Simulation summary

| Formula | Space group | Method | Formation energy [eV/atom] |
|---|---|---|---|
| Ca3Pd2As4 | #12 | DFT (r2SCAN) | -1.0 |